DFT results

Ca3NbO6 [Cmc21] by DFT-r2SCAN (remark: without LO-TO splitting) → highest-frequency Γ mode without LO–TO splitting 844 cm-1
PdIrO4 [P2/m] by DFT-r2SCAN → mass density 9.39 g/cc, decomposition energy (negative if stable) -20 meV/atom, atomization energy per atom 4.48 eV per atom, total DOS at the Fermi energy 0.12 per eV per atom
Sc5P3 [P63/mcm] by DFT-r2SCAN (remark: the magnetic order is undecided) → net magnetic moment μ 0.00 μB/atom
Mg4HgS5 [R3m] by DFT-r2SCAN → formation energy per atom -1.35 eV per atom
KGaSb4 [Pnma] by DFT-r2SCAN → formation energy per atom -0.33 eV per atom
Ba4Ta2O9 [P63/m], gap: own, wavelength: 589, thickness: 500 by r2SCAN with independent particles and r2SCANh's gap, at 589 nm → refractive index n at 589 nm (below the direct band gap) 1.95, birefringence Δn at 589 nm for a photon energy below the direct gap 0.069
SmNiSi3 [Cmmm] by r2SCAN, from the optical spectrum → intraband plasma frequency 4.06 eV
Zr3Ag4Zn2 [Cccm] by r2SCAN+rVV10, harmonic → DFT (r2SCAN) frequency of the lowest-lying period-doubling lattice mode (imaginary taken as negative) 46 cm-1, highest Γ-point phonon frequency without LO-TO splitting (r2SCAN) 237 cm-1, softest optical mode frequency at the Γ point (r2SCAN, negative for an unstable mode) 70 cm-1, mean phonon wavenumber at the r²SCAN level 139 cm-1, zero-point energy (ZPE) calculated with r2SCAN 25.9 meV/atom, upper bound over lower bound of the lowest forbidden phonon frequency range (DFT-r2SCAN, 1 if there is none) 1